We ran PBEsol+D3(BJ) on a neutral As vacancy (site 4 of 5) in InAl7PAs7 (Cm) (32-atom cell) (remark: doubtful) and found that its net spin moment of the cell is 0.058 μB and its largest spin moment on one atom is 0.003 μB. When monoclinic Cu₁₀NiCo₃ (C2) is calculated with r²SCAN, the net moment is 0.41 μB per atom. When a (110)-oriented cubic ZnNiHfMg surface (F-43m) (11.1 Å thick) is calculated with r²SCAN+rVV10, the surface energy is 1.82 J/m². We ran HSE06 on orthorhombic Y₂Se₂Te (Immm) and found that its lattice constant a is 4.237 Å, its lattice constant b is 5.637 Å, its lattice constant c is 13.46 Å, its density is 4.787 g/cm³, its mean distance to the nearest neighbour is 2.890 Å and its shortest distance between two atoms is 2.846 Å. When a (10-10)-oriented rhombohedral ZrYP₂ surface (R-3m) (8.8 Å thick) is calculated with rev-vdW-DF2 (remark: doubtful: it includes the strain energy of another functional's geometry), the surface energy is 2.05 J/m². We ran r²SCAN+rVV10 on a neutral Ta-on-Mo antisite in TaMoS3Te (Imm2) (24-atom cell, from the pure elements) and found that its defect formation energy is -1.10 eV. We ran r²SCAN on indium incorporated on the zinc sublattice in rhombohedral Ti₂ZnMnO₆ (R3) (1 of 4 replaced) and found that its lattice constant a is 5.124 Å, its lattice constant c is 14.12 Å, its mean distance from the doped site to its 6 nearest neighbours is 2.175 Å and its change in volume per atom is 1.678 %. We ran TASK on silicon incorporated on the arsenic sublattice in rhombohedral SrLi₄As₂ (R-3m) (1 of 14 replaced) and found that its calculated widest gap near the Fermi level is 1.748 eV and its calculated gap between filled and empty levels is 0.000 eV. When 2H-NbS2 (P63/mmc) is calculated with r²SCAN+rVV10, the lattice constant a is 3.338 Å and the lattice constant c is 12.04 Å. Measurements on NbS2 (P63/mmc) find a = 3.31 Å (2H). We ran HSE06 on Ge substituting for Al in Ba2CaAl2As4 (P-1) (1 in 8) (remark: doubtful) and found that its substitution energy is 1.81 eV. When iodine incorporated on the selenium sublattice (site 1 of 3) in monoclinic Cs₂GeSe₃ (C2/m) (1 of 18 replaced) is calculated with HSE06, the lattice constant a is 14.65 Å, the lattice constant b is 7.568 Å, the lattice constant c is 10.69 Å, the mean distance from the doped site to its 2 nearest neighbours is 2.931 Å and the change in volume per atom is 2.001 %. When triclinic V₂BiGaO₈ (P-1) is calculated with HSE06, the calculated band gap is 3.08 eV. We ran TM on bromine incorporated on the oxygen sublattice (site 3 of 4) in tetragonal La-123 (P4mm) (1 of 28 replaced) (remark: doubtful: it includes the strain energy of another functional's geometry) and found that its substitution energy is 2.94 eV. We ran PBEsol+D3 on triclinic Pb₂NaK₂Cl₈ (P-1) and found that its density of states within about 0.4 eV of the Fermi level is 0.313 states/eV per atom. When tetragonal ZnTl₂F₄ (I4/mmm) is calculated with r²SCAN, the mean electron mass is 0.46 electron masses. We ran LDA on tetragonal InAgAu (I4mm) and found that its density of states within about 0.2 eV of the Fermi level is 0.305 states/eV per atom and its mean Fermi velocity is 11.36 10⁵ m/s.